Calculated properties

Ta8Pt (space group I4/mmm) by r2SCAN → electronic density of states near the Fermi level (within about 0.2 eV) 0.710 states/eV per atom
CdSnSTe (space group I-4m2) by r2SCAN-L → electronic density of states near the Fermi level (within about 0.2 eV) 0.180 states/eV per atom
Pd2Ge (space group P63/mmc) by MS2 → electronic density of states near the Fermi level (within about 0.2 eV) 0.513 states/eV per atom
Pd3Se4 (space group C2/m) by HSE06 → electronic density of states near the Fermi level (within about 0.2 eV) 0.341 states/eV per atom
TiPd2Cu4 (space group C2/m) by r2SCAN → electronic density of states near the Fermi level (within about 0.2 eV) 0.389 states/eV per atom
CdI2-type zirconium(IV) telluride, +1% uniaxial strain along [11-20] by rev-vdW-DF2 → electronic density of states near the Fermi level (within about 0.2 eV) 0.327 states/eV per atom, ⟨vF⟩ 4.634 10⁵ m/s, strain energy 0.529 meV/atom, longitudinal stress in uniaxial tension (+) or compression (−) 0.645 GPa
Sr2CuPd3P4 (space group P-4m2), -1.5% biaxial strain in the (001) plane by PBEsol (remark: doubtful) → electronic density of states near the Fermi level (within about 0.2 eV) 0.321 states/eV per atom, strain energy 3.962 meV/atom
Fe7Ni (space group Pmmm), +2% biaxial strain in the (100) plane, other dimensions held by PBEsol → electronic density of states near the Fermi level (within about 0.2 eV) 1.057 states/eV per atom, spin polarization near EF -22.29 %, largest local magnetic moment (spin contribution) 2.635 Bohr magnetons, average in-plane stress (tensile positive) 7.135 GPa